KNaLi2(SO4)2 [P-3m1] was studied in r2SCAN+rVV10, where its minimum optical phonon frequency at q = 0 equals -190 cm⁻¹ and its highest zone-centre vibrational frequency including the LO shift equals 1228 cm⁻¹.

Within DFT (r2SCAN), CsSnF3 [R3m] is found to have an electronic dielectric constant of 2.69, a minimum optical phonon frequency at q = 0 of 17 cm⁻¹ and a highest zone-centre vibrational frequency including the LO shift of 457 cm⁻¹.

Within r2SCAN+rVV10, SrMgNiH4 [P213] is found to have a magnetic moment per atom of 0.0 μB per atom.

KAg3TiSe4 [P-43m] was studied in DFT (r2SCAN), where its doping-optimised n-type power factor along the most favourable axis at 600 K for a 10 fs scattering time equals 19.1 μW/(cm K²), its p-type PF_max (best axis, 600 K, τ = 10 fs) equals 36.8 μW/(cm K²), its electron transport effective mass at 600 K and a carrier density of 10²¹ cm⁻³ equals 3.43 m₀, its conductivity mass for p-type doping of 10²¹ cm⁻³ at 600 K equals 1.03 m₀ and its n-type Fermi surface complexity factor N_v*K* (10²¹ cm⁻³, 600 K) equals 0.8.

Within DFT-PBE, Ti3W2NiSi3 [Amm2] is found to have a magnetic moment per atom of 0.0 μB per atom.

Within a symmetry test for piezoelectricity, Ca3PN [R-3c] is found to have a maximum shear piezoelectric coefficient over all crystal orientations of 0.0 pC/N.

BAsH4 [Amm2] was studied in hybrid DFT (HSE06), where its calculated smallest valence-to-conduction band separation at the same k-point equals 5.73 eV.

Mg2ZnBN3 [R3m] was studied in r2SCAN+rVV10, where its calculated Kane parameter E_p for the transition across the lowest direct bandgap equals 2.66 eV.